First-principles data

Calculations on Ca2YSnO (P4/mmm) with DFT (r2SCAN) yield an ε$_2$^inter(0.5 eV) of 17, an ε$_2$^inter(0.75 eV) of 17, an ε$_2$^inter(1 eV) of 13, an ε$_2$^inter(1.25 eV) of 7.3, an ε$_2$^inter(1.5 eV) of 5.9 and an ε$_2$^inter(2 eV) of 5.3. Calculations on CaMg9Pt2 (I41/amd) with DFT (r2SCAN) yield an ε$_2$^inter(3 eV) of 6.1 and an ε$_2$^inter(5 eV) of 2.9. With DFT (r2SCAN), we obtain for Sc5Rh4Au (P4/mmm) an ε$_2$^inter(3 eV) of 6.2 and an ε$_2$^inter(5 eV) of 12. Calculations on CaIrZnGa (Amm2, No. 38) with DFT (r2SCAN) yield an ε$_2$^inter(0.5 eV) of 92, an ε$_2$^inter(0.75 eV) of 49, an ε$_2$^inter(1 eV) of 34, an ε$_2$^inter(1.25 eV) of 26, an ε$_2$^inter(1.5 eV) of 25 and an ε$_2$^inter(2 eV) of 18. With DFT (r2SCAN), we obtain for Sc$_4$As$_3$Te (Cmmm, No. 65) an ε$_2$^inter(0.5 eV) of 2.5, an ε$_2$^inter(0.75 eV) of 2.1, an ε$_2$^inter(1 eV) of 4.3, an ε$_2$^inter(1.25 eV) of 8.1, an ε$_2$^inter(1.5 eV) of 9.2 and an ε$_2$^inter(2 eV) of 9.5. With r2SCAN+rVV10, we obtain for CaNi4Bi12 (Im-3) an ε$_2$^inter(3 eV) of 19 and an ε$_2$^inter(5 eV) of 5.3. Calculations on Sc$_2$MoC$_3$ (Pbam, No. 55) with DFT (r2SCAN) yield an ε$_2$^inter(0.5 eV) of 39, an ε$_2$^inter(0.75 eV) of 33, an ε$_2$^inter(1 eV) of 30, an ε$_2$^inter(1.25 eV) of 22, an ε$_2$^inter(1.5 eV) of 21 and an ε$_2$^inter(2 eV) of 13. Calculations on Ca$_3$PdAg$_8$ (R3m, No. 160) with DFT (r2SCAN) yield an ε$_2$^inter(0.5 eV) of 93, an ε$_2$^inter(0.75 eV) of 53, an ε$_2$^inter(1 eV) of 35, an ε$_2$^inter(1.25 eV) of 17, an ε$_2$^inter(1.5 eV) of 10 and an ε$_2$^inter(2 eV) of 6.7. With DFT (r2SCAN), we obtain for CaLaAu$_2$ (Amm2, No. 38) an ε$_2$^inter(3 eV) of 5.9 and an ε$_2$^inter(5 eV) of 5.9. Calculations on Mn$_3$InC (Pm$\bar{3}$m, No. 221) with DFT (r2SCAN) yield an ε$_2$^inter(3 eV) of 13 and an ε$_2$^inter(5 eV) of 8.6. With DFT (r2SCAN), we obtain for Sc$_3$Mg$_2$Pt$_3$ (P6$_3$/mcm, No. 193) an ε$_2$^inter(0.5 eV) of 59, an ε$_2$^inter(0.75 eV) of 60, an ε$_2$^inter(1 eV) of 43, an ε$_2$^inter(1.25 eV) of 37, an ε$_2$^inter(1.5 eV) of 27 and an ε$_2$^inter(2 eV) of 14. Calculations on LaHfCu (P4/nmm) with DFT (r2SCAN) yield an ε$_2$^inter(3 eV) of 12 and an ε$_2$^inter(5 eV) of 7.0. Calculations on La2Pd4GaAl (P-3m1) with DFT (r2SCAN) yield an ε$_2$^inter(0.5 eV) of 83, an ε$_2$^inter(0.75 eV) of 40, an ε$_2$^inter(1 eV) of 23, an ε$_2$^inter(1.25 eV) of 12, an ε$_2$^inter(1.5 eV) of 9.4 and an ε$_2$^inter(2 eV) of 8.9. Calculations on SrLaAu$_2$Ge$_2$ (Imm2, No. 44) with DFT (r2SCAN) yield an ε$_2$^inter(0.5 eV) of 35, an ε$_2$^inter(0.75 eV) of 28, an ε$_2$^inter(1 eV) of 18, an ε$_2$^inter(1.25 eV) of 25, an ε$_2$^inter(1.5 eV) of 26 and an ε$_2$^inter(2 eV) of 11. Calculations on Zr$_2$Pd$_3$Cu$_4$ (C2/m, No. 12) with DFT (r2SCAN) yield an ε$_2$^inter(0.5 eV) of 40, an ε$_2$^inter(0.75 eV) of 34, an ε$_2$^inter(1 eV) of 29, an ε$_2$^inter(1.25 eV) of 22, an ε$_2$^inter(1.5 eV) of 19 and an ε$_2$^inter(2 eV) of 20. Calculations on Sr$_2$PtAg (P2$_1$/m, No. 11) with DFT (r2SCAN) yield an ε$_2$^inter(0.5 eV) of 31, an ε$_2$^inter(0.75 eV) of 16, an ε$_2$^inter(1 eV) of 9.3, an ε$_2$^inter(1.25 eV) of 11, an ε$_2$^inter(1.5 eV) of 15 and an ε$_2$^inter(2 eV) of 14. Calculations on LaYZn2Ga2 (P-3m1, No. 164) with DFT (r2SCAN) yield an ε$_2$^inter(0.5 eV) of 45, an ε$_2$^inter(0.75 eV) of 28, an ε$_2$^inter(1 eV) of 24, an ε$_2$^inter(1.25 eV) of 29, an ε$_2$^inter(1.5 eV) of 26 and an ε$_2$^inter(2 eV) of 15. Calculations on Ba$_2$Pd$_2$Bi (C2/c, No. 15) with r2SCAN+rVV10 yield an ε$_2$^inter(0.5 eV) of 35, an ε$_2$^inter(0.75 eV) of 15, an ε$_2$^inter(1 eV) of 14, an ε$_2$^inter(1.25 eV) of 19, an ε$_2$^inter(1.5 eV) of 16 and an ε$_2$^inter(2 eV) of 13. With DFT (r2SCAN), we obtain for Mn$_3$Rh$_4$Sb (I4/mmm, No. 139) an ε$_2$^inter(3 eV) of 11 and an ε$_2$^inter(5 eV) of 10. Calculations on La$_2$TiPt$_3$Ge$_4$ (P$\bar{4}$m2, No. 115) with DFT (r2SCAN) yield an ε$_2$^inter(0.5 eV) of 39, an ε$_2$^inter(0.75 eV) of 30, an ε$_2$^inter(1 eV) of 27, an ε$_2$^inter(1.25 eV) of 22, an ε$_2$^inter(1.5 eV) of 27 and an ε$_2$^inter(2 eV) of 19. With DFT (r2SCAN), we obtain for HoIr$_2$Si$_2$ (P4/nmm, No. 129) an ε$_2$^inter(3 eV) of 10 and an ε$_2$^inter(5 eV) of 8.5. Calculations on Sc$_4$RuIr$_2$Sn (R$\bar{3}$m, No. 166) with DFT (r2SCAN) yield an ε$_2$^inter(0.5 eV) of 51, an ε$_2$^inter(0.75 eV) of 67, an ε$_2$^inter(1 eV) of 59, an ε$_2$^inter(1.25 eV) of 32, an ε$_2$^inter(1.5 eV) of 20 and an ε$_2$^inter(2 eV) of 13. With DFT (r2SCAN), we obtain for YCu$_6$O$_8$Br (Fm$\bar{3}$m, No. 225) an ε$_2$^inter(0.5 eV) of 15, an ε$_2$^inter(0.75 eV) of 11, an ε$_2$^inter(1 eV) of 6.2, an ε$_2$^inter(1.25 eV) of 4.2, an ε$_2$^inter(1.5 eV) of 5.7 and an ε$_2$^inter(2 eV) of 5.6. Calculations on MgCu$_2$Ag (Pmmn, No. 59) with DFT (r2SCAN) yield an ε$_2$^inter(0.5 eV) of 46, an ε$_2$^inter(0.75 eV) of 32, an ε$_2$^inter(1 eV) of 35, an ε$_2$^inter(1.25 eV) of 22, an ε$_2$^inter(1.5 eV) of 14 and an ε$_2$^inter(2 eV) of 4.5. Calculations on PtCu2Au (P4/mmm) with DFT (r2SCAN) yield an ε$_2$^inter(3 eV) of 9.9 and an ε$_2$^inter(5 eV) of 5.5. Calculations on Ba$_2$Pt$_4$ZnIn$_3$ (P$\bar{4}$m2, No. 115) with DFT (r2SCAN) yield an ε$_2$^inter(3 eV) of 9.2 and an ε$_2$^inter(5 eV) of 4.9. With DFT (r2SCAN), we obtain for PdCuAs (I4mm, No. 107) an ε$_2$^inter(3 eV) of 12 and an ε$_2$^inter(5 eV) of 10. Calculations on NbMnNi$_2$ (P4/mmm, No. 123) with DFT (r2SCAN) yield an ε$_2$^inter(0.5 eV) of 41, an ε$_2$^inter(0.75 eV) of 44, an ε$_2$^inter(1 eV) of 31, an ε$_2$^inter(1.25 eV) of 31, an ε$_2$^inter(1.5 eV) of 41 and an ε$_2$^inter(2 eV) of 38. Calculations on CuGa$_6$ (Cmcm, No. 63) with DFT (r2SCAN) yield an ε$_2$^inter(0.5 eV) of 182, an ε$_2$^inter(0.75 eV) of 121, an ε$_2$^inter(1 eV) of 95, an ε$_2$^inter(1.25 eV) of 65, an ε$_2$^inter(1.5 eV) of 46 and an ε$_2$^inter(2 eV) of 30. Calculations on Mg3Ni2Cu (Cmmm) with DFT (r2SCAN) yield an ε$_2$^inter(3 eV) of 11 and an ε$_2$^inter(5 eV) of 4.1. Calculations on Sr$_5$Zn$_4$ (C2/m, No. 12) with DFT (r2SCAN) yield an ε$_2$^inter(3 eV) of 3.4 and an ε$_2$^inter(5 eV) of 2.8. Calculations on SrRhZnSi$_2$ (I$\bar{4}$m2, No. 119) with DFT (r2SCAN) yield an ε$_2$^inter(3 eV) of 12 and an ε$_2$^inter(5 eV) of 6.2.